1. an isolated pair of neutral Hf and Ir atoms, lowest electronic state found, relative to the separate atoms: scalar-relativistic ωB97M-V (remark: not checked against measurements) interatomic potential at 0.45 Å 7332.6 eV, interatomic potential at 0.5 Å 5153.5 eV, interatomic potential at 0.6 Å 2602.9 eV, interatomic potential at 0.7 Å 1406.2 eV, interatomic potential at 0.8 Å 794.3 eV, interatomic potential at 0.9 Å 460.0 eV
2. isolated system of one neutral indium atom and one neutral lutetium atom, lowest electronic state found, relative to the separated-atom limit: scalar-relativistic MP2 (remark: not checked against measurements) interatomic potential at 1.6 Å 22.35 eV, interatomic potential at 1.8 Å 10.13 eV, interatomic potential at 2 Å 4.126 eV, interatomic potential at 2.2 Å 1.046 eV, interatomic potential at 2.4 Å -0.356 eV, interatomic potential at 2.6 Å -0.978 eV
3. an isolated pair of neutral H and Si atoms, lowest electronic state found, relative to the separate atoms: scalar-relativistic LDA (remark: not checked against measurements) interatomic potential at 0.25 Å 233.5 eV, interatomic potential at 0.3 Å 163.0 eV, interatomic potential at 0.35 Å 119.9 eV, interatomic potential at 0.4 Å 91.44 eV, interatomic potential at 0.45 Å 71.27 eV, interatomic potential at 0.5 Å 56.10 eV
4. isolated system of one neutral ruthenium atom and one neutral cesium atom, lowest electronic state found, relative to the separated-atom limit: scalar-relativistic Hartree-Fock (remark: not checked against measurements) interatomic potential at 1.4 Å 52.66 eV, interatomic potential at 1.5 Å 34.90 eV, interatomic potential at 1.6 Å 23.31 eV, interatomic potential at 1.8 Å 10.78 eV, interatomic potential at 2 Å 5.620 eV, interatomic potential at 2.2 Å 3.282 eV